Task: estimate the HSE06 result for monoclinic (P21/c) Hf0.5Zr0.5O2 with Er on 18.8% of the cation sites and compensating vacancies on 4.69% of the O sites (stress-free, one quasi-random Hf13Zr13Er6O61 cell) (remark: not checked against measurements; 4f levels left out).
Answer: computed bandgap (counting any defect levels) 5.2 eV

Task: estimate the r2SCAN result for monoclinic (P21/c) HfO2 with La on 6.25% of the cation sites, Al on 6.25% of the cation sites and compensating vacancies on 3.12% of the O sites (stress-free, one quasi-random Hf28La2Al2O62 cell) (remark: not checked against measurements).
Answer: computed bandgap (counting any defect levels) 4.7 eV

Q: What does LDA give for lutetium-doped wurtzite GaN (33.3% of cation sites) ((0001) film, +1% biaxial strain, one Ga32Lu16N48 SQS) (remark: the same calculation in HSE06 missed its lab check)?
A: The computed bandgap (counting any defect levels) is 2.0 eV.

Task: estimate the r2SCAN+rVV10 result for HfO2:Sc (Pca2₁, 6.25% cation-site substitution, 1.56% of O sites vacant for charge balance) ((111) film, -2% biaxial strain, one Hf30Sc2O63 SQS) (remark: not checked against measurements).
Answer: computed bandgap (counting any defect levels) 3.9 eV

Task: estimate the HSE06 result for wurtzite Al0.83Sc0.17N with compensating vacancies on 4.17% of the cation sites and compensating vacancies on 4.17% of the N sites (stress-free, one quasi-random Al38Sc8N46 cell) (remark: this method missed its lab check).
Answer: computed bandgap (counting any defect levels) 2.0 eV

Q: What does r2SCAN give for germanium-doped tetragonal Hf0.5Zr0.5O2 (P42/nmc) with 3.12% of cation sites taken by Ge and 3.12% of O sites empty without charge compensation (unstressed, disorder represented by a single Zr16Hf15GeO62 quasirandom cell) (remark: not checked against measurements)?
A: The computed bandgap (counting any defect levels) is 1.8 eV.

Task: estimate the PBEsol result for planar-constrained hexagonal h-AlN with 4.17% of the cations replaced by Sr and 4.17% by Sn (unstressed, disorder represented by a single Al44Sr2Sn2N48 quasirandom cell) (remark: the same calculation in HSE06 missed its lab check).
Answer: computed bandgap (counting any defect levels) 2.3 eV

Task: estimate the LDA result for tetragonal (P42/nmc) Hf0.5Zr0.5O2 co-doped with 12.5 at.% In and 12.5 at.% Ta (cation basis) (unstressed, disorder represented by a single Hf12Zr12In4Ta4O64 quasirandom cell) (remark: not checked against measurements).
Answer: computed bandgap (counting any defect levels) 3.6 eV